Computed values

Task: estimate the r2SCAN on r2SCAN+rVV10 geometries result for an m-Hf$_{0.5}$Zr$_{0.5}$O$_{2}$ (-111) slab in vacuum (P21/c, 6 cation layers) (Hf and Zr in alternate planes, 2×1 cell, bare, doped with 2 La for Hf and 1 O vacancy per 88 Å² cell, dopants in the outermost cation layer) (remark: the same calculation in r2SCAN+rVV10 missed its lab check).
Answer: E$_{seg}$ vs. slab center (negative favors segregation) -1.791 eV per La